Computed values

Formula & System & Theory & Remark & Base-10 logarithm of the per-site reverse rate constant in s⁻¹ at 300 °C and unit coverages \\
\hline
decomposition of surface-bound MoI2 to surface-bound MoI and I on Mo(110) with 10.7 coadsorbed N atoms per nm² & 1.12 nm² cell & harmonic transition-state theory on r²SCAN+rVV10//rev-vdW-DF2 & the same calculation in rev-vdW-DF2 missed its lab check on clean surfaces' barriers; the layer rearranges into a lower form than its reference; the surface itself rearranges; the layer has a lower arrangement that the search missed; the barrier may be too high, as the path starts above the reactants' lowest state; the layer rearranges into a higher form than its reference, and a lower one may exist & -0.5 \\